## BaMn2As2O in P4/mmm, spins parallel
r²SCAN results
net magnetic moment μ: 1.28 μB per atom

## AlCo4Ti5 in P4/mmm, -1% biaxial strain in the (110) plane
r²SCAN results
remark: doubtful
net magnetic moment μ: 0.41 μB per atom

## GaHf4V3 in Pmmm
HISS results
net magnetic moment μ: 1.00 μB per atom

## FeRh2S4 in P-1, +2% uniaxial strain along [001]
r²SCAN results
net magnetic moment μ: 0.00 μB per atom

## SrFeSn3 in I4mm
optB88-vdW results
net magnetic moment μ: 0.30 μB per atom

## FeCo4Ni3 in Pmm2
BLYP results
net magnetic moment μ: 1.35 μB per atom

## Al4NiCo2Ru in P4/mmm, +1.2% biaxial strain in the (100) plane
HSE03 results
net magnetic moment μ: 0.21 μB per atom

## Al3Cu8CoTi4 in P4/mmm, at 16 GPa
MS-B86bl results
net magnetic moment μ: 0.30 μB per atom

## Ni6Pd4Co3Fe in Pm
GGA-PBEsol results
net magnetic moment μ: 0.95 μB per atom

## CrOCl, 2D sheet
HSE06 results
net magnetic moment μ: 1.00 μB per atom

## Sn3Np in Pm-3m, +3% biaxial strain in the (001) plane
GGA-PBEsol results
net magnetic moment μ: 0.00 μB per atom

## IrMo2O6 in P-3m1
GGA-PBEsol results
remark: not the ground state
net magnetic moment μ: 0.42 μB per atom